Simulation summary

- nonpolar orthorhombic Pbcn polymorph of Hf₀.₅Zr₀.₅O₂ at cation fractions of 6.25% Ga and 6.25% Ta, zero stress, one Hf₁₄Zr₁₄Ga₂Ta₂O₆₄ special quasirandom structure (SQS): HSE06 on r2SCAN+rVV10 geometries (remark: not checked against measurements) shift of the highest occupied level from its position in the polar Pca2_1 phase, using anion alignment -0.32 eV, lowest unoccupied level relative to that of the polar Pca21 phase, aligned at the anions 0.06 eV
- α-quartz SiO₂, C_Si-Liᵢ associate, charge +1, C2 symmetry, local vibrational mode: the 3rd highest of 3, in a phonon gap: PBEsol at r2SCAN's lattice (remark: its lab check passed, but had no case like this) harmonic vibrational frequency 932 1/cm
- dimerized Si(100)-(2×1) with one terminal Si-H bond per dimer atom, etch step F2(g) → F (on a further Si) + F (on the site's own Sn and its neighbour Si), with the surface's Sn-Si parted (the first reaction of F2 near the Sn-Si back bond of (*Si)2(*SiH)SnH; Sn in place of the reacting Si atom), A_cell = 1.18 nm²: HSE06-D3(BJ)//r2SCAN+rVV10 (remark: not checked against measurements) relative energy of the product (separated reactants = 0) -5.85 eV
- bare Ru(0001) substrate, ordered monolayer of the phosphonic acid C12H27O3P (R-PO(OH)2 → RPO3* + H2, R = dodecyl), coverage 4.54 molecules nm⁻², 2 per surface cell: rev-vdW-DF2 (remark: this kind of calculation missed its lab check; such tilts were far too large) average tail tilt angle from the surface normal 36.5 degrees
- amorphous InGaZnO4 of low density (5.24 g/cm³), In atom (bonded to 5 O at 2.09 to 2.17 Å), defect-free, quenched sample 2: LAK on r2SCAN geometries (remark: such values missed their lab check, which had only other elements; a learned potential made the glass) ¹¹⁵In nuclear quadrupole coupling constant (C_Q) 101 MHz
- a free-standing (10-10) film of 12 cation layers cut from α (corundum, R-3c) Al2O3, indexed on a 4.8 × 4.8 × 13.0 Å cell, with 2 × (O replaced by 2 F) on each face per 62 Å² cell: r2SCAN+rVV10 (remark: not checked against measurements) avg. F bond length (F CN = 2, lower-E_vac side) 1.85 Å, mean Bader charge on F atoms coordinated by 2 cations on the lower-vacuum-level face -0.88 e, avg. O bond length (O CN = 2, lower-E_vac side) 1.74 Å, mean Bader charge on O atoms coordinated by 2 cations on the lower-vacuum-level face -1.62 e, avg. O bond length (O CN = 3, lower-E_vac side) 1.83 Å, mean Bader charge on O atoms coordinated by 3 cations on the lower-vacuum-level face -1.64 e
- beta-Si3N4 (P63/m), interstitial Au, charge -2, spin 1/2, about Cs symmetry, nucleus: Si with 5 N at 1.73 to 2.05 Å, 3.58 Å from the atom with the most spin: r2SCAN on HSE06 geometries (remark: this charge is never the stable one; the isotropic part lacks core polarization) isotropic hyperfine constant a(²⁹Si) -15.7 MHz, axial component b of the ²⁹Si hyperfine tensor (A∥ = a + 2b) -2.52 MHz
- (1̄11) facet of monoclinic HfO₂ hydroxylated to 2.3 terminal and 2.3 bridging OH sites per nm², band of the bend of OH bonded to two Hf (the highest in wavenumber of 3 such; one mode per cell) at the reacting site after the step O-H* + MoO2Cl2 → O-MoO2Cl* + HCl, 1.3 nm² per periodic cell: PBEsol (remark: such values missed their lab check in r2SCAN+rVV10; the product may have lower forms) harmonic frequency 1094 1/cm
- argutite (GeO₂), Ga_Ge, q = -1, without phonon-carrier scattering, orientational average: PBEsol (partly with r2SCAN force constants) + T-matrix and Boltzmann transport (remark: the same calculation in r2SCAN missed its lab check on dopants that give free carriers; the defect's scattering is probably a little low) defect concentration nd that lowers κL by 10% at 300 K 3.1e+20 cm⁻³
- aqueous complexation reaction [Au(NH₃)(H₂O)₃]3+ + NH₃ = [Au(NH₃)₂(H₂O)₂]3+ + H₂O: r2SCAN-D4/SMD//B3LYP-D4 with no outer waters (remark: the same calculation in ωB97M-V/SMD missed its lab check; the method's mean absolute error on like measurements is 8.8 log units) common logarithm of the equilibrium binding constant at 25 °C 20.3
- aqueous cleavage of the Sn-O bond of Sn(OH)3-OIn(OH)2(H2O) (a cluster model of an oxide of In, Ga, Zn or Sn, such as IGZO or ITO) by H2O2 (keeping its O-O bond), pathway with the entering group first bound to the metal, at 1 M etchant with 3 more explicit waters: r2SCAN-D4/SMD//B3LYP-D4 (remark: this method missed its lab check; in ωB97M-V/SMD it lies below a neighboring minimum, so is no barrier from that side; includes the metal's uptake of water; the metal may hold too few waters; forms with a further bridge, which can be much lower, were left out) free energy of the hydrogen-transfer transition state TS2 with respect to the isolated reactants at 25 °C -109.8 kJ mol⁻¹
- Hf₀.₅Zr₀.₅O₂ in space group Pca2₁ (No. 29), epitaxial constraint: polar phase (001), biaxial strain +3%, orientation of lowest energy for this phase, 1 SQS, Hf₁₆Zr₁₆O₆₄: HSE06 on r2SCAN+rVV10 geometries (remark: not checked against measurements) highest occupied state relative to that of the polar Pca2_1 film (anion alignment) -0.03 eV, CBO with respect to the polar Pca21 film, aligned at the anions -0.11 eV
- wurtzite GaN with Ca on 16.7% of the cation sites and Hf on 16.7% of the cation sites, stress-free, one quasi-random Ga32Ca8Hf8N48 cell: r2SCAN+rVV10 mean Bader net atomic charge on gallium 1.63 e, mean Bader net atomic charge on calcium 1.45 e, mean Bader net atomic charge on hafnium 2.31 e, mean Bader net atomic charge on nitrogen -1.71 e
- extra H atom at an interstitial site near the amorphous Al₂O₃/amorphous InGaZnO₄ interface, 0.1 Å inside a-Al₂O₃ from interface 2, coordinated by 1 O (q = +1) or 1 Ga (q = -1), EF = EV of a-InGaZnO₄, H₂ molecule reference: HSE06 (remark: one site in one model; the H stays a proton, with its electrons on the stack's own atoms; not checked against measurements) E_form(q = 0) 1.78 eV
- gaseous (CH2SiH2)3, name: 1,3,5-trisilacyclohexane: ωB97X-D3(BJ) zero-point energy correction 3.675 eV
- P21/c ZrO₂ with 12.5% of the cations replaced by Dy, charge-balanced by O vacancies at 3.12% site concentration, zero stress, one Zr₂₈Dy₄O₆₂ special quasirandom structure (SQS): r²SCAN (remark: not checked against measurements) average ion-clamped dielectric constant ε∞ 4.70
- first transition state in the aqueous oxidation of the Ge-Si bond of Ge(SiH3)(OH)2-SiH3 (a cluster model of SiGe) by HO2⁻, 4 further explicit waters, etchant at 1 mol/L, multistep oxidation; at this point: Si-O forms: B3LYP-D4/C-PCM interatomic distance r(Ge-Si) for the bond to the departing group 2.383 Å, unsigned wavenumber of the imaginary mode 69 1/cm
- gas-phase reaction CH3CH2OH + Si(CH3)(OSiH3)3 → CH4 + Si(OSiH3)3(OCH2CH3), second reactant: a molecular model of a methyl; surface modeled: a low-k organosilicate: ωB97X-D3(BJ) entropy of activation at 298 K and 1 bar (singlet pathway, from separated reactants) -198.4 J/(mol K), zero-point energy correction to the activation enthalpy from separated reactants (singlet pathway) -3.7 kJ mol⁻¹
- Ti-alloyed polar Pca2₁ Hf₀.₅Zr₀.₅O₂ with Ti on 6.25% of cation sites, -3% biaxially strained (111) film, disorder represented by a single Hf₁₅Zr₁₅Ti₂O₆₄ SQS, concerted polarization flip along the tetragonal pathway: r2SCAN+rVV10 (remark: not checked against measurements) transition-state energy for polarization switching, relative to the initial polar state 31.5 meV per formula unit, energy difference between the reversed and initial states at fixed dopant positions -2.1 meV per formula unit, c-axis spontaneous polarization, half the polarization change on switching 60.0 μC cm⁻², Ps along the film normal 36.2 μC cm⁻²
- Zn (P63/mmc), cleavage on the (0001) plane, cut between atomic planes 2.46 Å apart: RPBE on rescaled r2SCAN geometries (remark: not checked against measurements) relaxed work of separation W_sep in the 1×1 surface cell (both surfaces combined) 0.381 J m⁻², ideal work of separation W_sep to create two unrelaxed surfaces 0.396 J m⁻², peak cohesive stress in unrelaxed cleavage, approximated by the stress at r2SCAN's peak-stress opening 3.25 GPa
- monoclinic ZrO₂, Cᵢ, charge +2, atom: C with 2 O at 1.31 to 1.33 Å and 2 Zr at 2.37 to 2.64 Å, part of the defect: HSE06 ΔSCF on r2SCAN geometries (remark: such values missed their lab check) C 1s core-level shift with respect to the carbon interstitial in the +4 charge state -3.61 eV
- wurtzite AlN (P63mc), Si on Al's site, charge +1, no free-carrier scattering, 1e20 defects/cm³, averaged over directions: PBEsol (partly with r2SCAN force constants) + T-matrix and Boltzmann transport (remark: the same calculation in r2SCAN missed its lab check on dopants that give free carriers; the defect's scattering is probably a little low) reduction in lattice thermal conductivity at 300 K 11 %, extra thermal resistivity at T = 300 K 0.41 m K/kW
- gaseous TaCl5, partial pressure 10 Pa in 100 Pa of N₂: ωB97M-V//PBE0-D3(BJ) (remark: not checked against measurements) log10 of the equilibrium fraction of formula units present as monomers at 100 °C 0.0, log10 of the equilibrium fraction of formula units present as monomers at 200 °C 0.0, log10 of the equilibrium fraction of formula units present as monomers at 300 °C 0.0, log10 of the equilibrium fraction of formula units present as monomers at 400 °C 0.0
- zinc-blende SiGe, Liᵢ, atomically ordered alloy, minimum-energy site along the migration pathway: r²SCAN (remark: a rival form or path lies close; not checked against measurements) isotropic elastic dipole in charge state +1 with the Fermi level at the VBM (positive for lattice expansion) 4.0 eV
- isolated system of one neutral scandium atom and one neutral titanium atom, lowest state identified, negative values mean the titanium end is negative: scalar-relativistic r2SCAN electric dipole moment μ(r = 0.5 Å) -0.59 D, electric dipole moment μ(r = 0.6 Å) 0.01 D, electric dipole moment μ(r = 0.7 Å) 0.57 D, electric dipole moment μ(r = 0.8 Å) 0.45 D, electric dipole moment μ(r = 0.9 Å) 0.26 D, electric dipole moment μ(r = 1 Å) 0.27 D
- MoO(OH)/t-MoSi₂(112) (Si-terminated): rev-vdW-DF2 (remark: some starts fell apart, so it may be short-lived) closest Mo(ads)–Si(surf) contact 2.52 Å, shortest bond between an Mo atom of the adsorbate and an Mo atom of the surface 3.22 Å, closest O(ads)–Si(surf) contact 1.66 Å, maximum Mo–O bond distance in the adsorbate 1.98 Å, oxygen–hydrogen bond length in the adsorbate 0.97 Å
- reaction of aqueous HF₂⁻ with SiH(SiH₃)₂-Cl (a cluster model of Si after halogen etching) that breaks the Si-Cl bond, with 3 extra explicit water molecules and 1 M etchant, via an associative route: LC-ωPBE-D3(BJ)/SMD//B3LYP-D4 (remark: this method missed its lab check; no saddle was found, so a constrained structure stands in for it) free energy of TS1 (Si–F formation with H transfer) relative to the isolated reactants at 25 °C 30.6 kJ mol⁻¹, free energy of the second transition state (Si–Cl bond breaking) relative to the isolated reactants at 25 °C 40.1 kJ mol⁻¹
- In-Ga-Zn oxide (amorphous, 1:1:2 metal atomic ratio), In atom (neighbours O at 2.09, 2.12, 2.14, 2.16 and 2.37 Å; nearest metal Ga at 3.08 Å; 4.77 Å from the defect) at an O vacancy holding one H (charge 0; as H on metal; the missing O was bonded to 1 In and 2 Zn; nearest metals In at 1.6 Å, Zn at 2.2 Å, Zn at 2.4 Å, Zn at 3.1 Å and Ga at 3.4 Å): HSE06 on r2SCAN geometries (remark: not checked against measurements; a learned potential made the glass; it may ionize in a larger cell; this method's Ga and In couplings were 30 to 70% too small in two measured radicals; the isotropic part lacks core polarization; this form is never the stable one in HSE06) isotropic hyperfine interaction with the indium-115 nucleus 256 MHz, ¹¹⁵In hyperfine coupling tensor principal component (smallest in magnitude) 252 MHz, A_mid(¹¹⁵In) (hyperfine principal value of intermediate magnitude) 252 MHz, principal value of A(¹¹⁵In) with the largest magnitude 265 MHz
- bare Mo(110), O atom (bonded to H and C, and to Mo of the surface) of intact adsorbed tBuCOOH, coverage 0.89 per nm²: RPBE ΔSCF on r2SCAN+rVV10 geometries (remark: its lab check passed, but had no case like this) BE(O 1s) relative to the Fermi edge with single-line experimental calibration 533.39 eV
- non-crystalline TiO₂ with 4.1 surface OH groups per square nanometer, reaction O-H* + MoCl5 → O-MoCl4* + HCl at a full inhibitor layer of acetylacetone (enol) (bound by Hacac + OH* → C5H7O2* + H2O; 2.0 per nm²), less one molecule per cell,, 10 Pa gas pressure, 1.46 nm² cell: transition-state theory on rev-vdW-DF2//r2SCAN+rVV10 (remark: not checked against measurements; one patch of a glass that a learned potential made; with estimated vibrations) log10(net TOF / s⁻¹) at 250 °C, without competing reactions 4.1, log10(net TOF / s⁻¹) at 400 °C, without competing reactions 4.1, log10(net TOF / s⁻¹) at 550 °C, without competing reactions 4.0
- rupture of the SiF-Si backbond by HF₂⁻ in an aqueous medium at a dimer of Si(100) modeled as a Si9 cage with H termination, with 3 extra explicit water molecules and 1 M etchant, via an associative route: ωB97M-V/SMD//B3LYP-D4 (remark: this method missed its lab check) electronic energy change on forming the reactant complex from the isolated reactants -22.5 kJ mol⁻¹, ΔE_elec of TS1 (Si-F formation) vs. separated reactants -18.0 kJ mol⁻¹, electronic energy of formation of the first intermediate (adduct) from the isolated reactants -33.9 kJ mol⁻¹, electronic energy of the second intermediate (bond cleaved, new group on the central atom) relative to the separated reactants 3.7 kJ mol⁻¹, electronic energy of the third intermediate relative to the separated reactants (with the bond broken and a new group on the center) -17.3 kJ/mol, electronic energy of the fourth transition state relative to the separated reactants (2 H transfers) -9.9 kJ/mol